Calculated properties

At the optB88-vdW level, SrCaPI in Pmm2 (at 1.5 GPa) shows an atomic volume of 39.7 Å3/atom.